First-principles data

compound & space group & case & functional & remark & result \\
\hline
wurtzite AlN & P63mc & Sb on N's site, charge +2, spin 1, about Cs symmetry, nucleus: Al with 4 N at 1.84 to 1.95 Å and 1 Al at 2.58 Å, 4.68 Å from the atom with the most spin, mean of 2 alike & HSE & the sign means little, as η is near 1 & aluminum-27 nuclear quadrupole coupling eQV_zz/h -8.79 MHz; η$_{EFG}$ 0.93 \\
sapphire (Al$_{2}$O$_{3}$) & - & Mo atom occupying an Al lattice site (MoAl), charge +2, spin 1/2, about C1 symmetry, nucleus: Al with 6 O at 1.85 to 1.98 Å, 3.57 Å from the atom with the most spin & HSE & - & aluminum-27 nuclear quadrupole coupling eQV_zz/h -1.73 MHz; η$_{EFG}$ 0.52; N↑ − N↓ in the atom's Voronoi cell 0.003 electrons; N$_{s}$↑ − N$_{s}$↓ in the atom's PAW sphere 0.001 electrons; p-orbital spin population in the atom's PAW sphere 0.001 electrons; d-orbital spin population in the atom's PAW sphere 0.001 electrons \\